| Crystal | Case | Theory | Remark | Core-level Zr 3d5/2 binding energy (from the vacuum level of the adsorbate-free surface, calibrated to one measured line) [eV] |
|---|---|---|---|---|
| bare monoclinic ZrO2(-111) | surface Zr atom (bonded to 6 O, and to N of the adsorbate; 0.9 Å below the adsorbate-free surface's top heavy atom; one of 2 alike) beside intact adsorbed HfCp(NMe2)3, coverage 0.75 per nm² | r2SCAN ΔSCF on r2SCAN+rVV10 geometries | its lab check passed, but had no case like this; its calibration, in a metal, may not carry over; less sure for a transition metal in a compound | 186.43 |